First-principles data

Formula & Space group & Method & Shear modulus (Hill average) [GPa] & Young's modulus (Hill average) [GPa] & Elastic constant C11 [GPa] & Elastic constant C12 [GPa] & Elastic constant C13 [GPa] \\
\hline
ZnSeO4 & I41/a & LDA & 23.44 & 61.95 & 170.4 & 117.8 & 58.63 \\